Calculated properties

When a C atom (in C12H15HfS; bonded to H, 2 C and Hf; one of 8 alike) of the adsorbed product of the step O-Hf(MeCp)2(OMe)* + H2S → O-Hf(MeCp)2(SH)* + MeOH (earlier: Hf(MeCp)2Me(OMe) binds at O-H and loses Me as CH4) on α-cristobalite SiO2(101) with 4.9 single silanols per nm² (coverage 0.61 per nm²) is calculated with r²SCAN ΔSCF on r²SCAN+rVV10 geometries (remark: its lab check passed, but had no case like this; the product may have lower forms), the core-level C 1s binding energy (from the vacuum level of the adsorbate-free surface, calibrated to one measured line) is 290.19 eV.